bare (100) face of TiN, C atom (bonded to H and 2 C) of intact adsorbed hexafluoroacetylacetone (enol), surface coverage 0.86 nm⁻²
functional: r2SCAN on r2SCAN+rVV10 geometries
remark: at best metastable, as a reacted form is lower
Bader charge of C (ground state): 0.07 e
Bader charge of C (with the core hole, counting its charge): -1.24 e
adsorbate's gain of Bader electrons with the core hole (which overstates the charge transfer): 0.73